crystal  symmetry  theory  D_calc [g/cm³]  average nearest-neighbor distance [Å]  a-axis length [Å]  lattice constant b [Å]  c-axis length [Å]  angle between the a and c axes of the conventional cell [°]
Ca2Ge2TeSe3  Pm  DFT-r2SCAN  4.663  2.808  7.287  4.172  7.329  109.5